| Compound | Case | Functional | Remark | Result |
|---|---|---|---|---|
| amorphous HfO2 with 6.7 OH/nm² | reaction Hf(NEtMe)4 → HfC12H32N4(H)* (in which the surface's O-H bond parts, with what it took from the surface in brackets; Hf(NEtMe)4 = tetrakis(ethylmethylamido)hafnium) at a full inhibitor layer of bis(dimethylamino)dimethylsilane (bound by SiMe2(NMe2)2 + H* → SiC4H12N* + C2H7N; 1.7 per nm²), 1.19 nm² cell, gas at 10 Pa | transition-state theory on r²SCAN+rVV10 | not checked against measurements; one patch of a glass that a learned potential made; with estimated vibrations | Arrhenius activation energy of the reaction from the adsorbed state at 250 °C 0.49 eV; log₁₀ of the Arrhenius prefactor for the surface reaction starting from the adsorbed state, in s⁻¹, at 250 °C 11.4; log10 of the surface reaction rate constant relative to the adsorbed state, k in s⁻¹, T = 250 °C 6.7; log10(forward TOF / s⁻¹) at 250 °C, without the back reaction -0.9 |
| SiO2 (amorphous, 4.1 surface F per nm²) | reaction RuO4 → RuO4* (with its Ru=O added across a bond of the surface's Si, which opens), 1.45 nm² cell, gas at 10 Pa | transition-state theory on r²SCAN+rVV10 | this method missed its lab check on sticking probabilities; a higher saddle may lie on the way; an unconfirmed saddle; one patch of a glass that a learned potential made; the slab has a lower form; with estimated vibrations | Arrhenius activation energy of the reaction from the adsorbed state at 250 °C 1.01 eV; log₁₀ of the Arrhenius prefactor for the surface reaction starting from the adsorbed state, in s⁻¹, at 250 °C 11.1; log10 of the surface reaction rate constant relative to the adsorbed state, k in s⁻¹, T = 250 °C 1.4; log10(forward TOF / s⁻¹) at 250 °C, without the back reaction -5.6 |
| a-Si3N4 with 4.3 NH2/nm² and 4.3 NH/nm² | reaction N-H* + SiCl4 → N-SiCl3* + HCl, 1.16 nm² cell, gas at 10 Pa | transition-state theory on rev-vdW-DF2//r²SCAN+rVV10 | this method missed its lab check on sticking probabilities; includes a surface proton's move; its edge-sharing tetrahedra may be unusually reactive; one patch of a glass that a learned potential made; the slab has a lower form | Arrhenius activation energy of the reaction from the adsorbed state at 250 °C 0.66 eV; log10 of the surface reaction rate constant relative to the adsorbed state, k in s⁻¹, T = 250 °C 6.7 |
| bare (110) face of tungsten | reaction FC6H4NH2 → C6H5FN* + H* (by N-H scission), 1.13 nm² cell, gas at 10 Pa | transition-state theory on r²SCAN+rVV10 | this method missed its lab check on sticking probabilities | Arrhenius activation energy of the reaction from the adsorbed state at 250 °C 0.74 eV; log₁₀ of the Arrhenius prefactor for the surface reaction starting from the adsorbed state, in s⁻¹, at 250 °C 13.5; log10 of the surface reaction rate constant relative to the adsorbed state, k in s⁻¹, T = 250 °C 6.3; lg(k_rev/s⁻¹), T = 250 °C 2.4; lg of the reactive collision probability at the surface at 250 °C 0.0 |
| bare Mo(110) | reaction MoCp2H2 → MoH(C5H5)2* + H* (MoCp2H2 = bis(cyclopentadienyl)dihydridomolybdenum) at a full inhibitor layer of butanethiol (bound by BuSH → C4H9S* + ½ H2; 5.9 per nm²), 1.54 nm² cell, gas at 10 Pa | transition-state theory on r²SCAN+rVV10 | not checked against measurements; from a constrained structure, not a true saddle; the inhibitors move aside, over an unknown barrier; the top may be a constrained point on the way into the layer; with estimated vibrations | Arrhenius activation energy of the reaction from the adsorbed state at 250 °C 3.71 eV; log₁₀ of the Arrhenius prefactor for the surface reaction starting from the adsorbed state, in s⁻¹, at 250 °C 12.1; log10 of the surface reaction rate constant relative to the adsorbed state, k in s⁻¹, T = 250 °C -23.7; lg of the reactive collision probability at the surface at 250 °C -37.9 |
| amorphous Al2O3 with 7.2 OH/nm² | reaction [C2H5S]* + Mo(CO)6 → [C2H5S]Mo(CO)5* + CO at a full inhibitor layer of ethanethiol (bound by EtSH + OH* → C2H5S* + H2O; 4.5 per nm²), less one molecule per cell,, 1.11 nm² cell, gas at 10 Pa | transition-state theory on r²SCAN+rVV10 | not checked against measurements; one patch of a glass that a learned potential made; the slab has a lower form; with estimated vibrations | Arrhenius activation energy of the reaction from the adsorbed state at 250 °C 1.26 eV; log₁₀ of the Arrhenius prefactor for the surface reaction starting from the adsorbed state, in s⁻¹, at 250 °C 12.6; log10 of the surface reaction rate constant relative to the adsorbed state, k in s⁻¹, T = 250 °C 0.4; lg(k_rev/s⁻¹), T = 250 °C 6.7; lg of the reactive collision probability at the surface at 250 °C -10.4 |
| bare (0001) face of ruthenium | reaction HfCp(OMe)3 → C8H13HfO3* + H* (by C-H scission; HfCp(OMe)3 = (cyclopentadienyl)trimethoxohafnium) at a full inhibitor layer of (dimethylamino)trimethylsilane (bound by SiMe3(NMe2) → SiC5H14N* + ½ H2; 1.9 per nm²), less one molecule per cell,, 1.57 nm² cell, gas at 10 Pa | transition-state theory on r²SCAN+rVV10 | not checked against measurements; an unconfirmed saddle; with estimated vibrations | Arrhenius activation energy of the reaction from the adsorbed state at 250 °C 0.49 eV; log₁₀ of the Arrhenius prefactor for the surface reaction starting from the adsorbed state, in s⁻¹, at 250 °C 13.1; log10 of the surface reaction rate constant relative to the adsorbed state, k in s⁻¹, T = 250 °C 8.4; lg(k_rev/s⁻¹), T = 250 °C 5.9; lg of the reactive collision probability at the surface at 250 °C 0.0 |
| bare TiN(100) | reaction AlMe3 → C3H8Al* + H* (by C-H scission, on the surface's metal atoms; AlMe3 = trimethylaluminium), 1.16 nm² cell, gas at 10 Pa | transition-state theory on optB88-vdW//r²SCAN+rVV10 | r2SCAN+rVV10 missed its lab check on sticking probabilities | Arrhenius activation energy of the reaction from the adsorbed state at 250 °C 1.75 eV; log10 of the surface reaction rate constant relative to the adsorbed state, k in s⁻¹, T = 250 °C -4.0; lg(k_rev/s⁻¹), T = 250 °C 6.6; lg of the reactive collision probability at the surface at 250 °C -6.0 |